Computed values

diamond(111)–Hf3Rh5 interface by r2SCAN → interfacial energy per unit area (γ_int) 3.75 J/m²
GaN(10-10)–Pt3Si interface by r2SCAN → interfacial energy per unit area (γ_int) 0.84 J/m²
CdTe(001)–VSn2 interface by r2SCAN → interfacial energy per unit area (γ_int) 0.70 J/m²
AlGaN2(10-10)–PdGa interface by r2SCAN → interfacial energy per unit area (γ_int) 1.78 J/m²